Computed values

| Compound | Space group | Theory | Remark | Volume [Å³/atom] |
|---|---|---|---|---|
| hexagonal Ba$_{3}$Sr$_{2}$CaO$_{6}$ | P-62m | SevenNet-0 (machine-learned potential) | - | 19.1 |
| Nb4WSi3 | I4/mcm | PET-OMat-S (machine-learned potential) | - | 15.9 |
| orthorhombic Cs$_{2}$KRbAs$_{6}$ | Fmm2 | r2SCAN+D4 | - | 36.7 |
| tetragonal CuPAs$_{2}$ | I-42d | DFT (PBEsol) | doubtful: it relaxed to a cell whose proportions differ from the given one's by over 8% | 19.9 |